r2SCAN+rVV10 run on (100)-oriented NiO with a clean surface, reaction Ni* + WCl6(g) → [1 W in Ni's place, with 4 Cl adsorbed]* + NiCl2(g) at a top Ni atom (originally bonded to 5 O), simulation cell with a 1.38 nm² cross-section parallel to the surface (remark: not checked against measurements; another spin state is close in energy) finished: reaction energy ΔE of the surface conversion = -2.39 eV
ωB97M-V//r2SCAN+rVV10 run on bare (-111) surface of monoclinic HfO2, reaction Hf* + 2 GaCl3(g) → [2 Ga in Hf's place, with 2 Cl adsorbed]* + HfCl4(g) at a top Hf atom (originally bonded to 6 O), simulation cell with a 1.31 nm² cross-section parallel to the surface (remark: not checked against measurements) finished: reaction energy ΔE of the surface conversion = -0.76 eV